DFT results

formula & system & functional & remark & relative energy (monoclinic phase = 0) [meV per formula unit] \\
\hline
antipolar Pbca phase of ZrO$_2$ with Pr substituted on 18.8% of the cation sites and 4.69% of the O sites vacant for charge compensation & stress-free, one quasi-random Zr26Pr6O61 cell & DFT-r2SCAN & not checked against measurements & -0.4 \\